Calculations on rhombohedral Ca3NbO6 (space group R-3) with r2SCAN meta-GGA yield a bulk modulus K of 109 GPa.

With r2SCAN meta-GGA, we obtain for Li3Mg5GeSb3 (space group R3m) a net magnetic moment μ of 0.00 μB/atom.

Calculations on Ho5Ni2Bi (space group I4/mcm) with r2SCAN meta-GGA (remark: 4f moments left out) yield a net magnetic moment μ of 0.00 μB/atom.

With r2SCAN meta-GGA, we obtain for cubic FeCo(110) (space group Fd-3m) a work function Φ of 4.85 eV.

With r2SCAN meta-GGA, we obtain for cubic Sr2Rh(111) (space group Fm-3m) an E_surf of 0.48 J/m^2.

With HSE06 hybrid DFT, we obtain for cubic ordered AlAs0.875P0.125 (space group F-43m) a calculated electronic band gap of 2.03 eV.

With r2SCAN meta-GGA, we obtain for tetragonal BaSiP2(110) (space group I-42d) an E_surf of 0.53 J/m^2.

With HSE06 hybrid DFT, we obtain for rhombohedral YAuS2 (space group R-3m) a calculated minimum direct energy gap of 3.61 eV, a calculated band gap in the presence of spin-orbit coupling of 2.70 eV, a theoretical density of 5.40 g cm⁻³ and a decomposition energy (negative if stable) of 26 meV/atom.

With r2SCAN meta-GGA, we obtain for triclinic CaRuO4 (space group P-1) an atomic volume of 12.8 Å^3/atom.

Calculations on orthorhombic Hf3ZnO (space group Cmcm) with the RPA on the bulk modulus (on r2SCAN's orbitals) yield a bulk modulus K calculated within the RPA of 158.7 GPa.

With AFQMC on cohesion (with the RPA's size correction), we obtain for cubic antiperovskite Sr3AsN an E_coh (AFQMC) of 3.549 eV/atom and a correlation share of E_coh of 47 %.

Calculations on cubic Co2MnGe (space group Fm-3m) with r2SCAN meta-GGA yield a theoretical density of 8.87 g cm⁻³, a decomposition energy (negative if stable) of -44 meV/atom, a cohesive energy (E_coh) of 4.40 eV/atom and a N(E_F) of 0.31 per eV per atom.

With r2SCAN meta-GGA, we obtain for orthorhombic ScFeGe2 (space group Pbam) a theoretical density of 6.50 g cm⁻³, a decomposition energy (negative if stable) of 9 meV/atom, a cohesive energy (E_coh) of 4.59 eV/atom and a N(E_F) of 0.44 per eV per atom.

With r2SCAN+rVV10, we obtain for orthorhombic Mg2ZnTe3 (space group Cmc2_1) a net magnetic moment μ of 0.00 μB/atom.

Calculations on orthorhombic CaGa (space group Cmcm) with r2SCAN meta-GGA yield a bulk modulus K of 39 GPa.

Calculations on the (103) face of cupromolybdite (Cu3Mo2O9) with r2SCAN meta-GGA yield an E_surf of 0.38 J/m^2.